Within DFT-PBEsol, a (100)-oriented SrO$_{3}$ surface [Aea2] (t$_{film}$ = 17.6 Å) is found to have an electron affinity of 1.86 eV.

Within DFT (r2SCAN), the (110) surface of Mg4Pd5Au [P4/mmm] (9.1 Å film) is found to have a mean distance to the nearest neighbour of 2.673 Å, a distance between the film's outermost nuclei of 7.449 Å and a shortest distance between two atoms of 2.626 Å.

Within PBEsol+DMFT, a neutral vacant Co site in inverse Heusler CoFe$_{2}$Si [F-43m] (32-site supercell) is found to have a largest lasting moment of a d shell in the paramagnet of 2.406 μB and a largest instantaneous moment of a d shell of 2.659 μB.

A W-for-Nb substitution (12-fold site) in Nb$_{5}$Se$_{4}$ [I4/m] (substituted fraction x = 1/15) was studied in MS1 (remark: doubtful: it includes the strain energy of another functional's geometry), where its substitution energy equals 1.26 eV.